Computed values

According to PBE0-D3(BJ), gaseous SeH(OtBu) has a Se-H bond distance, center to ligand of 1.476 Å, a Se-O bond distance, center to ligand of 1.793 Å, an intrinsic atomic orbital charge on the central Se of 0.26 e and an atoms-in-molecules (AIM) charge of the central Se atom of 0.58 e.